Th diffusion along the coincidence interface of Ir(111) with TiN(001), matched at 16:11 surface cells, rotated by 4.3°, TiN strained by 3.6% and 0.3% by PBEsol (remark: the same calculation in r2SCAN missed its lab check; an idealized interface) => segregation energy relative to the most stable site in bulk Ir (negative = favourable) -1.99 eV